DFT results

| Compound | Space group | System | Theory | Remark | Result |
|---|---|---|---|---|---|
| Y(SeO3)F | P21/m | interstitial H | DD-RSH-CAM | - | donor level (+1/0) above E_v 4.11 eV; donor level (+1/0) below E_c 3.55 eV; acceptor level (0/-1) above E_v 4.59 eV; acceptor level (0/-1) below E_c 3.08 eV |
| ZnAs2O4 | #14 | N at the O position, Wyckoff position 4e (0.39, 0.63, 0.08), at the chemical potential limit most favorable to the defect | r2SCAN+rVV10 with HSE06 band edges | - | midgap formation energy 2.42 eV |
| Cu2SrAs2 | #139 | (001) face, a half-occupied layer of Sr termination above As | r2SCAN | - | work function 2.19 eV |
| ZnMgO2 | #156 | Zn vacancy defect | r2SCAN with HSE06 band edges | further charges may be stable | emission bandwidth at 300 K for electron capture by a center of charge -1 0.52 eV |
| TaTl2KBr8 | #2 | - | r2SCAN+rVV10 | - | volume 34.0 Å3/atom |
| InTb3N | #221 | (110) face, a half-occupied layer of Tb termination above TbInN | r2SCAN | - | half the trace of the surface stress tensor (tensile positive) 1.4 N/m |
| Mo2SeS3 | #156 | Ni at the Mo position, 1b site at fractional coordinates 1/3, 2/3, 0.49, optimal growth conditions for forming this defect | r2SCAN+rVV10 with HSE06 band edges | - | midgap formation energy 2.84 eV |
| ZnO | - | defect pair of Si at the Zn position and Ga at the Zn position | PBE0 | - | pair binding energy for (Ga_Zn–Si_Zn) (q = +3) from Ga_Zn (q = +1) + Si_Zn (q = +2) (energy released on pairing) -1.10 eV |
| Cd2HgMgS4 | #121 | Mg vacancy defect | HSE06 | - | transition level (+4/+2) above E_v 0.27 eV; transition level (+4/+2) below E_c 1.94 eV; transition level (+2/0) above E_v 0.88 eV; transition level (+2/0) below E_c 1.34 eV; transition level (0/-2) above E_v 1.37 eV; transition level (0/-2) below E_c 0.85 eV |
| CuNi2Ti | #59 | (100) face, CuNi2Ti termination above CuNi2Ti | r2SCAN | - | specific surface energy 2.08 J m⁻² |
| CoVSe4 | Cm | - | r2SCAN+rVV10 | - | volume 19.3 Å3/atom |
| Sn2CaN2 | #166 | - | r2SCAN+rVV10 | - | monolayer E_vac − E_VBM 5.92 eV; electron affinity E_EA of the free-standing monolayer 3.75 eV; out-of-plane distance between a layer's outermost nuclei 5.54 Å; lattice strain on going from bulk to free-standing monolayer -0.2 %; centre-to-centre layer separation in the crystal 9.43 Å; distance of closest approach between atoms of different layers 4.35 Å |
| Sc4C3 | #220 | P at the C position | HSE06 | further charges may be stable | donor level (+1/0) above E_v 1.01 eV; donor level (+1/0) below E_c 0.00 eV |
| PdSe2 | #14 | Pd vacancy defect, in the growth limit that most favours this defect | r2SCAN+rVV10 with HSE06 band edges | further charges may be stable | midgap formation energy 1.31 eV |
| ZnSbO2Cl | P21/m | - | HSE06 | - | calculated single-layer band gap 4.69 eV |
| Sc4CSb2 | #139 | (101) face, Sc termination above ScC | r2SCAN | - | work function 3.14 eV |
| Ba2Pd4In3Sn | P-4m2 | (100) surface, ending in BaPd2InSn over BaPd2In2 | r2SCAN | - | work function 3.50 eV |
| Os2Si3 | #60 | self-trapped hole (STH) | r2SCAN | no self-trapped carrier was found | E_ST 0.00 eV |
| monoclinic SnCsCl3 | - | (010) face, a half-occupied layer of Cs termination above SnCl | r2SCAN+rVV10 | - | specific surface energy 0.23 J m⁻² |
| Co2PdTa4Se12 | C2/m | neutral Se vacancy, site 4i at 0.18 0 0.76, Se-rich | r2SCAN+rVV10 | - | E_form 2.36 eV |
| CaNiP2O7 | P-1 | (001) surface, ending in 2 O over O | r2SCAN+U | - | specific surface energy 0.48 J m⁻² |
| ordered crystalline ZnGaInO4 | - | migration of the K interstitial, singly positive | r2SCAN | r2SCAN's barrier changed by -0.36 eV from the smaller supercell to the larger, so it may not be converged in the cell's size; In r2SCAN a form with the displaced host atom further from the guest, or the host further rearranged, lies up to 0.2 eV below the lowest compact form; this method missed its lab check | migration barrier along [0 1 0] 1.03 eV |
| Cd3Ag2P10 | #160 | C at the P position, 3a (0, 0, 0.53) | r2SCAN with HSE06 band edges | - | unpaired electron number in the q = 0 state 1; unpaired electron number in the q = -1 state 0.00 |
| antiperovskite AlTi3N | - | isolated Si solute atom | r2SCAN | it replaces Al; with a chemical potential of -0.78 eV for the replaced atom | solution enthalpy referenced to the pure solute element -0.88 eV |
| Bi6SeO12 | #148 | Bi vacancy defect, equilibrated with the crystal's decomposition phases | r2SCAN with HSE06 band edges | - | midgap formation energy 1.87 eV |
| MgAg2SiS4 | #82 | Mg antisite on the Ag site, 2a (0, 0, 0) | HSE06 | - | donor level (+1/0) above E_v 2.87 eV; donor level (+1/0) below E_c 0.06 eV |
| orthorhombic InLaO3 | #62 | v_La migration, ion charge: 3, path: the easiest that leads in all three directions | r2SCAN on a learned potential's paths | - | 3D migration barrier 3.11 eV |
| CaZn2(PO4)2 | P-1 | (100) surface, ending in 3 O over ZnO | r2SCAN | - | E_SS − E_V (filled surface states) 0.69 eV; half the trace of the surface stress tensor (tensile positive) 0.1 N/m |
| Cu3Ga2Se6O18 | #14 | (010) face, Cu (out of CuGa2) termination above 3 O (out of 4 O), SeO, Cu, SeO (out of Se2O), 2 O, a half-occupied layer of O and Se2O, from the bulk band edges | HSE06 | - | VBM depth below vacuum 7.51 eV |
| Mn2Er | #194 | (10-10) face, Er2Mn termination above Mn | r2SCAN | 4f moments left out | local magnetic moment of the topmost Mn atoms 4.05 μB |
| monoclinic ZrO2 | P21/c | Cl on O's site next to Ge on Zr's site | HSE06 | Cl_O–Ge_Zr(+5) may not be converged; the host may rearrange around Cl_O–Ge_Zr(+5) | transition level (+5/+1) above E_v 0.41 eV; transition level (+5/+1) below E_c 4.80 eV |
| SrCa19 | P4/mmm | (001) surface, ending in SrCa over 2 Ca | r2SCAN | - | work function 2.65 eV |